DFT results

I5 Na4 Tl1 [#71], (100) face, t_film = 9.1 Å; WC; computed E_gap: 3.08 eV
Fe1 Ni1 Se4 [#12], two-dimensional structure, 2-layer; rMS-RPBEl; computed E_gap: 0.00 eV
BaCuGe3 [I4mm], (100) surface, 4.5 Å film; hybrid DFT (HSE06); computed E_gap: 0.00 eV
Bi3 O6 Sc1 [#14], (010) face, t_film = 9.2 Å; DFT (r2SCAN); computed E_gap: 2.59 eV
MgHg2ZnTe4 [R3m], (11-20) surface, 11.3 Å film; hybrid DFT (HSE06); computed E_gap: 1.65 eV
Hf1 Rh3 Zr2, (001) slab, thickness: approx. 15 Å, indexing: ordered cell, substitution: Ni for outermost Rh; hybrid DFT (HSE06); computed E_gap: 0.00 eV
Au2 C3 S2 Se1 [#2]; PBEsol+D3(BJ); computed E_gap: 0.00 eV
As1 La2 Pt1 [#63]; DFT-PBEsol; computed E_gap: 0.00 eV
Nb3Te4 [P63/m]; DFT-PBEsol; computed E_gap: 0.00 eV; vs lab value: band gap 0 eV (Nb3Te4 type, a metal, no gap)
WPd12 [Im-3], (001) surface, 7.3 Å film; hybrid DFT (HSE06); computed E_gap: 0.00 eV
Mn1 N3 Sr1 Zr1 [#11], (001) face, t_film = 14.6 Å; hybrid DFT (HSE06); computed E_gap: 0.00 eV
Cu3 Zr1 [#194], (0001) face, t_film = 10.4 Å; HISS; computed E_gap: 0.00 eV
VAlF5 [Immm]; DFT-PBEsol; computed E_gap: 0.85 eV
O4 Sr1 Te1 [#13], (010) face, t_film = 12.1 Å; hybrid DFT (HSE06); computed E_gap: 3.88 eV
Br6 Co1 Cs2 Sc1 [#164], (10-10) face, t_film = 6.6 Å; hybrid DFT (HSE06); computed E_gap: 2.07 eV
RhCo2Al3 [P4/mmm]; hybrid DFT (HSE06); computed E_gap: 0.00 eV